First-principles data

crystal	system	functional	remark	result
reaction Ru(CH2CHCHCH2)(PhEt)* + O* → Ru(PhEt)* + CH2CHCHCH2O* on Ru(10-11)	PhEt: ethylbenzene	harmonic transition-state theory on r2SCAN+rVV10//rev-vdW-DF2	the same calculation in rev-vdW-DF2 missed its lab check on barriers; the barrier may be far too high, as the path may not begin at the reactant's lowest pose; an earlier saddle may be higher	common logarithm of the rate constant of the back reaction in s⁻¹ per site, at 300 °C and unit coverages 0.3
dissociation of adsorbed SiHSi into adsorbed SiH and Si on Rh(100)	-	harmonic transition-state theory on optB88-vdW//rev-vdW-DF2	the same calculation in rev-vdW-DF2 missed its lab check on barriers	common logarithm of the rate constant of the back reaction in s⁻¹ per site, at 300 °C and unit coverages 3.0
cyclo[CH(O)CHCHCHCHCH]* + O* → cyclo[CCHCHCH(O)CHCH]* + OH* on Ir(100)	-	harmonic transition-state theory on r2SCAN+rVV10//rev-vdW-DF2	the same calculation in rev-vdW-DF2 missed its lab check on barriers; the barrier may be too low, as DFT didn't follow the whole path	common logarithm of the rate constant of the back reaction in s⁻¹ per site, at 300 °C and unit coverages 1.2
surface reaction HCl(ads) → Cl(ads) + H(ads) on Al-terminated NiAl(100)	-	harmonic transition-state theory on RPBE//rev-vdW-DF2	probably too high; no saddle, as the path falls straight to the products; a reactant or product has no intact minimum	common logarithm of the rate constant of the back reaction in s⁻¹ per site, at 300 °C and unit coverages -3.1
elementary step H2O2* + O* ⟶ OOH* + OH* on O-precovered Mo(110) at 10.7 O per nm²	A = 1.12 nm²	harmonic transition-state theory on RPBE//rev-vdW-DF2	a bond is so stretched that an adsorbate may be little more than its pieces; a pose with a barely broken bond is lower; includes a transfer of charge that depends on the cell, and is probably overstated; an adsorbed state may be short-lived; the layer has a lower arrangement that the search missed; the layer rearranges into a higher form than its reference, and a lower one may exist; only an estimate, as no saddle converged	common logarithm of the rate constant of the back reaction in s⁻¹ per site, at 300 °C and unit coverages 1.5
dissociation of adsorbed Si2H6 into 2 SiH3* on Ni/Si-terminated NiSi(111) precovered with 1.7 CH2CHCH2 nm⁻²	A = 1.16 nm²	harmonic transition-state theory on r2SCAN+rVV10//rev-vdW-DF2	the same calculation in rev-vdW-DF2 missed its lab check on clean surfaces' barriers; the saddle has no imaginary mode on a rigid slab; the surface itself rearranges; an earlier saddle may be higher	common logarithm of the rate constant of the back reaction in s⁻¹ per site, at 300 °C and unit coverages -2.9; log10 of the reactive uptake coefficient at 300 °C, excluding site blocking by the layer -0.9